Simulation summary

crystal  symmetry  case  method  remark  result
AlYGeO$_5$  Pbam, orthorhombic  gallium replacing germanium (GaGe), 1 in every 4 substituted  DD-RSH-CAM  -  calculated largest E$_g$ near the Fermi energy 4.824 eV; calculated electronic gap between occupied and empty levels 2.106 eV; total magnetic moment per cell 1 μ_B; largest single-site spin moment (m$_{max}$) 0.748 μ_B
BiMoTi$_4$  C2/m, monoclinic  (100)-oriented surface, 14.3 Å thin film  r2SCAN meta-GGA  -  surface energy per unit area 2.21 J m-2
CuAgCo$_2$  R$\bar{3}$m, rhombohedral  (11$\bar{2}$0)-oriented surface, 5.2 Å thin film  HSE06 hybrid DFT  -  workfunction 4.04 eV
Zr$_3$Ba$_2$O$_8$  C2/m, monoclinic  -  r2SCAN+rVV10  doubtful: it includes the strain energy of another functional's geometry  heat of formation -3.64 eV/atom
Ca3Pd2Sn3  C2/m  (010) surface, 9.2 Å film  HSE06 hybrid DFT  -  calculated E$_{gap}$ 0.00 eV
Fe5Co  P-1  -  SevenNet-0 (machine-learned potential)  -  modulus of rigidity (Hill average) 38.69 GPa; E$_{Hill}$ 105.9 GPa; Poisson's ratio from the Hill-averaged bulk and shear moduli 0.369; v$_L$ (polycrystal) 4.773 km/s; v$_t$ (polycrystal) 2.175 km/s; Debye characteristic temperature from elastic data 323.9 K
Ga$_2$B$_3$N$_5$  Cm, monoclinic  neutral gallium-site vacancy (VGa) (site 2 of 2), 30-atom supercell  GW (G₀W₀@r2SCAN)  -  calculated largest E$_g$ near the Fermi energy 2.181 eV; calculated electronic gap between occupied and empty levels 0.855 eV
Hf$_3$MgN$_4$  Pm$\bar{3}$m, cubic  neutral nitrogen-site vacancy (VN) (next to 6 Hf), 32-atom supercell, elemental reference states  HSE06 hybrid DFT  doubtful: it includes the strain energy of another functional's geometry  defect formation energy 3.71 eV